| Compound | Space group | Case | Method | Atomic volume [Å³/atom] |
|---|---|---|---|---|
| InAl2N3 | P63mc, No. 186 | - | DFT (PBE) | 12 |
| NbWMo | P3m1, No. 156 | under 6 GPa pressure | PW91 | 16 |